compound & symmetry & case & functional & near-Fermi-level density of states (DOS, window half-width ≈ 0.2 eV) [states/eV per atom] & direction-averaged ωp [eV] & in-plane Drude plasma frequency [eV] & ωp ∥ c [eV] & ρ × λ (directional average) [10⁻¹⁶ Ω m²] & ab-plane ρ × λ [10⁻¹⁶ Ω m²] \\
\hline
Mo3GeSi2 & P4/mmm, no. 123 & keeping the Ru3GeSi2 lattice & DFT (PBEsol) & 0.935 & 7.482 & 7.713 & 6.998 & 4.877 & 4.509 \\